Simulation summary

crystal & space group & system & method & remark & result & experimental value \\
\hline
BTe3O3F15 & P6_3/m & biaxially strained by +3% in the (0001) plane & rVV10 & - & theoretical smallest direct gap 3.426 eV & - \\
Mg5SSeTe3 & R3m & - & DFT-LDA & - & theoretical smallest direct gap 1.606 eV & - \\
Zn3PbS4 & R3m & - & r2SCAN meta-GGA & - & theoretical smallest direct gap 1.454 eV & - \\
AlGa4In3N8 & Pm & - & HSE06 hybrid DFT & - & theoretical smallest direct gap 1.927 eV; median energy of the optical transitions 8.013 eV & - \\
stannite-type CdCu2SiTe4 & - & (100) plane strained biaxially by -4.5%, remaining dimensions unchanged & SOGGA11-X & - & theoretical smallest direct gap 3.129 eV & - \\
CBr3F3Ge & C2/m & at 2 GPa & ωB97X & - & theoretical smallest direct gap 9.614 eV & - \\
zirconium triselenide & Cmcm & - & mBEEF & - & theoretical smallest direct gap 1.026 eV & - \\
Cs2InBiI6 & R3 & +0.75% shear strain between [1-100] and [0001] & HSE06 hybrid DFT & - & theoretical smallest direct gap 0.786 eV; hole mass (harmonic mean over directions) 0.075 m_e & - \\
YNaSn2S4 & P2/m & - & r²SCAN50 & - & theoretical smallest direct gap 3.324 eV & - \\
ZrMo2S8 & P-3m1 & - & HSE06+D3(BJ) & - & theoretical smallest direct gap 1.089 eV & - \\
Pb3Te2Br2 & C2/m & +0.75% biaxial strain in the (001) plane & HSE06 hybrid DFT & - & theoretical smallest direct gap 1.605 eV; median energy of the optical transitions 3.542 eV & - \\
Ge & P43212 & +1% biaxial strain in the (001) plane & HSE06 hybrid DFT & - & theoretical smallest direct gap 0.929 eV; hole mass (harmonic mean over directions) 0.289 m_e & unstrained Ge (Fd-3m): hole mass = 0.28 m_e (298 K) \\
YbFCl & P4/nmm & under 12 GPa pressure & SCAN & 4f levels left out & theoretical smallest direct gap 6.042 eV & - \\
C7H5NO5 & P-1 & biaxially strained by +1.5% in the (001) plane & r²SCAN+D3(BJ)-ATM & - & theoretical smallest direct gap 2.798 eV & - \\
Ta4SrO11 & P6_322 & under 16 GPa pressure & ωB97X & - & theoretical smallest direct gap 10.63 eV & - \\
Ba2YInAg2S2Se4 & C2/m & +1.5% uniaxial strain along [100], other dimensions held & r²SCAN0 & - & theoretical smallest direct gap 2.299 eV & - \\